{"compound": "orthorhombic Ca₂AuZn₅", "space_group": "Cmcm", "method": "DFT (r2SCAN)", "absorption cross section per unit volume of a small sphere in water from 400 to 700 nm [μm²/μm³]": 21, "absorption cross section per unit volume of a small sphere in water from 700 to 1350 nm [μm²/μm³]": 3.2}
{"compound": "CaPd3Rh4O12", "space_group": "Im-3", "method": "DFT (r2SCAN)", "absorption cross section per unit volume of a small sphere in water from 400 to 700 nm [μm²/μm³]": 12, "absorption cross section per unit volume of a small sphere in water from 700 to 1350 nm [μm²/μm³]": 6.3}
{"compound": "Hf2NiN", "space_group": "Cmcm", "method": "DFT (r2SCAN)", "absorption cross section per unit volume of a small sphere in water from 400 to 700 nm [μm²/μm³]": 19, "absorption cross section per unit volume of a small sphere in water from 700 to 1350 nm [μm²/μm³]": 5.6}
{"compound": "Sr2Au2Bi3", "space_group": "C2/m", "method": "r2SCAN+rVV10", "absorption cross section per unit volume of a small sphere in water from 400 to 700 nm [μm²/μm³]": 16, "absorption cross section per unit volume of a small sphere in water from 700 to 1350 nm [μm²/μm³]": 4.8}
{"compound": "orthorhombic V₂Mn₃Ga₃", "space_group": "Immm", "method": "DFT (r2SCAN)", "absorption cross section per unit volume of a small sphere in water from 400 to 700 nm [μm²/μm³]": 10, "absorption cross section per unit volume of a small sphere in water from 700 to 1350 nm [μm²/μm³]": 3.8}
{"compound": "HfZrCSe", "space_group": "P-6m2", "method": "DFT (r2SCAN)", "absorption cross section per unit volume of a small sphere in water from 400 to 700 nm [μm²/μm³]": 21, "absorption cross section per unit volume of a small sphere in water from 700 to 1350 nm [μm²/μm³]": 5.4}
{"compound": "tetragonal CaMg₈Ga₄", "space_group": "I4/mmm", "method": "DFT (r2SCAN)", "absorption cross section per unit volume of a small sphere in water from 400 to 700 nm [μm²/μm³]": 9.6, "absorption cross section per unit volume of a small sphere in water from 700 to 1350 nm [μm²/μm³]": 2.2}
{"compound": "rhombohedral PaHSeCl", "space_group": "R3m", "method": "r2SCAN+rVV10", "absorption cross section per unit volume of a small sphere in water from 400 to 700 nm [μm²/μm³]": 2.1, "absorption cross section per unit volume of a small sphere in water from 700 to 1350 nm [μm²/μm³]": 2.4}